Simulation summary

B2GP-PLYP-D3(BJ)//ωB97X-D3(BJ) run on electron-induced dipolar dissociation of gaseous MnCl₃ into Cl⁻ and MnCl₂⁺ (remark: not checked against measurements; spin-contaminated) finished: thermodynamic energy threshold E_thr at 0 K = 8.94 eV
CCSD(T)//ωB97X-D3(BJ) run on Rh(CO)⁻ formation from gaseous Rh(CO)(PH₃) by electron-induced dipolar dissociation with loss of PH₃⁺ (remark: not checked against measurements) finished: thermodynamic energy threshold E_thr at 0 K = 9.81 eV
CCSD(T)//ωB97X-D3(BJ) run on Mn⁺ + F + 2e⁻ channel of gas-phase MnF electron ionization (remark: not checked against measurements) finished: thermodynamic energy threshold E_thr at 0 K = 12.02 eV
PBE0-D3(BJ)//ωB97X-D3(BJ) run on gas-phase dissociative ionization e⁻ + Rh(EtCp) → Rh⁺ + EtCp + 2 e⁻ (remark: not checked against measurements; an atom's spin-orbit lowering may be too small) finished: thermodynamic energy threshold E_thr at 0 K = 10.52 eV
r2SCAN-D4//ωB97X-D3(BJ) run on electron-induced dipolar dissociation of gaseous PdOBr into O⁻ and PdBr⁺ (remark: not checked against measurements) finished: thermodynamic energy threshold E_thr at 0 K = 10.85 eV
PBE0-D3(BJ)//ωB97X-D3(BJ) run on gas-phase ion-pair formation e⁻ + SiH(NHMe) → SiH⁻ + NHMe⁺ (rearranged) + e⁻ (remark: not checked against measurements) finished: thermodynamic energy threshold E_thr at 0 K = 8.93 eV
ωB97M-V//ωB97X-D3(BJ) run on gas-phase dissociative electron attachment e⁻ + dioxane → C4H7O2 (SMILES [CH]1COCCO1) + H⁻, parent molecule: 1,4-dioxane (remark: not checked against measurements) finished: thermodynamic energy threshold E_thr at 0 K = 3.32 eV
PBE0-D3(BJ)//ωB97X-D3(BJ) run on the gas-phase dissociative electron attachment e⁻ + Ir(allyl)(CO)2 → Ir(allyl)(CO)⁻ + CO (remark: not checked against measurements) finished: thermodynamic energy threshold E_thr at 0 K = 1.46 eV
PBE0-D3(BJ)//ωB97X-D3(BJ) run on gas-phase dissociative electron attachment e⁻ + Cu(OtBu) → Cu + OtBu⁻ (remark: not checked against measurements) finished: thermodynamic energy threshold E_thr at 0 K = 0.76 eV
B2GP-PLYP-D3(BJ)//ωB97X-D3(BJ) run on dissociative attachment of a free electron to SnF₃I (gas phase, products SnF₂I⁻ and F) (remark: not checked against measurements) finished: thermodynamic energy threshold E_thr at 0 K = 0.45 eV
ωB97M-V//ωB97X-D3(BJ) run on reaction B(OH)₂(g) + e⁻ → B(OH)⁺(g) + OH(g) + 2e⁻ (remark: not checked against measurements) finished: thermodynamic energy threshold E_thr at 0 K = 13.80 eV
PBE0-D3(BJ)//ωB97X-D3(BJ) run on the gas-phase dissociative ionization e⁻ + Ru(allyl)(CO) → Ru(allyl)⁺ + CO + 2 e⁻ (remark: not checked against measurements) finished: thermodynamic energy threshold E_thr at 0 K = 8.82 eV
r2SCAN-D4//ωB97X-D3(BJ) run on gas-phase dissociative ionization e⁻ + InMe3(PH3) → InMe2(PH3)⁺ + CH3 + 2 e⁻ (remark: not checked against measurements) finished: thermodynamic energy threshold E_thr at 0 K = 7.79 eV
ωB97M-V//ωB97X-D3(BJ) run on gas-phase dissociative electron attachment e⁻ + In(allyl)3 → In(allyl)2⁻ + allyl (remark: not checked against measurements) finished: thermodynamic energy threshold E_thr at 0 K = 0.06 eV
CCSD(T)//ωB97X-D3(BJ) run on electron-attachment-induced dissociation of gaseous RhI into I⁻ and a neutral rhodium atom (remark: not checked against measurements; a ground state's spin is unsure; an atom's spin-orbit lowering may be too small) finished: thermodynamic energy threshold E_thr at 0 K = -0.36 eV
r2SCAN-D4//ωB97X-D3(BJ) run on electron-induced fragmentation of gas-phase ClO into Cl⁺, a neutral oxygen atom and 2 outgoing electrons (remark: not checked against measurements) finished: thermodynamic energy threshold E_thr at 0 K = 15.98 eV